Simulation summary

When C31H34Co3O6P3 [P1, triclinic] is calculated with r2SCAN+rVV10 shifted to the HSE06 gap, the principal refractive index at 589 nm (27° from b) is 1.94, the 589 nm refractive index along an indicatrix axis inclined at 34° to a is 1.95 and the principal refractive index at 589 nm (63° from b) is 1.97.
We ran r2SCAN meta-GGA on Ag2BiAlS4 [Pmn2_1, orthorhombic] and found that its volume is 24 Å3/atom.
When Cs4Tc6S13 [C2/c, monoclinic] is calculated with HSE06 hybrid DFT, the calculated direct band gap is 1.69 eV and the calculated band gap in the presence of spin-orbit coupling is 1.69 eV.
When NaAuIn2 [Cmcm] is calculated with r2SCAN meta-GGA, the V_zz(Na) is 0.85 ×10²¹ V/m², the Na-site field-gradient asymmetry parameter is 0.72, the absolute value of the nuclear quadrupole coupling constant of sodium is 2.14 MHz, the position of the highest-frequency peak in the sodium NQR spectrum is 1.16 MHz, the V_zz(In) is -4.82 ×10²¹ V/m² and the In-site field-gradient asymmetry parameter is 0.56.